Computed values

Crystal & Symmetry & Theory & Remark & Elastic constant C44 [GPa] & ν_VRH & Polycrystalline P-wave velocity [km/s] & Transverse wave speed c_T in a polycrystalline solid [km/s] & θ_D^el [K] \\
\hline
Hf5Sb4 & #87 & PET-OMAD-S (machine-learned potential) & - & 45.25 & 0.280 & 2.978 & 1.647 & 189.4 \\
Pt2Cu3Al2 & R3m & EAM (force field) & doubtful: it relaxed to a cell whose proportions differ from the given one's by over 8% & 33.70 & 0.362 & 4.100 & 1.907 & 267.0 \\